First-principles data

We ran MEAM (force field) on intermetallic PtNi3 (R-3m) (+1.5% [1-100]/[0001] shear strain) and found that its strain energy per atom is 0.677 meV per atom and its shear stress σs is 1.193 GPa.
We ran r2SCAN+D3(BJ)-ATM on anatase TiO2 (I41/amd) (+4.5% shear strain between [001] and [100]) and found that its strain energy per atom is 3.600 meV per atom and its shear stress σs is 2.267 GPa.
When the cesium potassium zinc phosphide Cs2K2ZnP2 (R-3m) ((11-20) plane strained biaxially by +1.5%, remaining dimensions unchanged) is calculated with PBEsol, the strain energy per atom is 1.922 meV per atom and the direction-averaged in-plane stress σip (positive for tension) is 0.534 GPa.
We ran r²SCAN on the magnesium mercury sulfide MgHgS2 (P3m1) (+2.25% [1-100] uniaxial strain, lateral dimensions fixed) and found that its strain energy per atom is 3.176 meV per atom and its uniaxial stress σ (positive in tension) is 1.841 GPa.
We ran PET-OMAD-S (machine-learned potential) on AlSiCN (P3m1) (under uniaxial strain of -0.8% in the [11-20] direction) and found that its strain energy per atom is 0.878 meV per atom and its uniaxial stress σ (positive in tension) is -3.187 GPa.
We ran LDA on intermetallic LaPtSn (P-6m2) (-3.6% (11-20) biaxial strain) (remark: doubtful) and found that its strain energy per atom is 23.20 meV per atom.
We ran HSE06 on InGa2AsSb2 (P3m1) (-3% (10-10) biaxial strain) and found that its strain energy per atom is 17.68 meV per atom and its direction-averaged in-plane stress σip (positive for tension) is -3.415 GPa.
When ZnIn2SnO6 (R3) (-2.4% uniaxial strain along [0001]) is calculated with r²SCAN, the strain energy per atom is 3.758 meV per atom and the uniaxial stress σ (positive in tension) is -4.138 GPa.